PBEsol ΔSCF on r2SCAN+rVV10 geometries gives a surface N atom (bonded to 3 Ga, and to C of the adsorbate; level with the adsorbate-free surface's top heavy atom) beside intact adsorbed C2H4 on clean (10-10)-oriented GaN surface (coverage 1.01 per nm²) (remark: its lab check passed, but had no case like this) a core-level N 1s binding energy (from the vacuum level of the adsorbate-free surface, calibrated to one measured line) of 402.29 eV and a core-level N 1s binding-energy shift (relative to the substrate's own line) of 0.21 eV.